DFT results

* Ag15In4Bi in P4/mmm, neutral Ag vacancy (site 2 of 6), 40-atom cell, from the pure elements: OFR2 (remark: doubtful: it includes the strain energy of another functional's geometry) formation energy 0.62 eV
* La3Ni3Ge2, (001) film, around 8 Å in thickness, indices relative to the ordered structure's axes: BLYP work function 3.12 eV
* Mg2Nb2O7 in P-1: mBEEF calculated widest gap near the Fermi level 3.981 eV, calculated gap between filled and empty levels 3.981 eV
* La4Zn2O in I4/mmm, no. 139, (001) surface, 21.8 Å thick film: DFT-HSE06 calculated band gap 0.00 eV
* Sc3Ga in Pm-3m, no. 221, neutral vacancy on the Ga sublattice (V_Ga), 32-atom simulation cell: GAM density of states within about 0.4 eV of the Fermi level 1.482 states/eV per atom
* Rb3FeO3 in C2/m, no. 12, F replacing O (F_O) (5-fold site), on 1 of 12 sublattice sites: AM05 net spin moment of the cell 1 μB, largest spin moment on one atom 3.669 μB
* alpha-lithium oxide, P replacing O (P_O), on 1 of 16 sublattice sites: DFT-PBEsol substitution energy 7.34 eV
* Ti4MnCo5 in P4/mmm, no. 123: DFT-PBEsol transverse speed of sound in a polycrystal 3.271 km/s, elastic Debye temperature 470.6 K